Q: What does r2SCAN meta-GGA give for the (010) surface of Nb3CN2 in Amm2 (18.3 Å film)?
A: The average nearest-neighbor distance is 2.069 angstrom, the z<sub>max</sub> − z<sub>min</sub> of the slab's atomic positions is 17.41 angstrom and the smallest interatomic separation is 1.975 angstrom.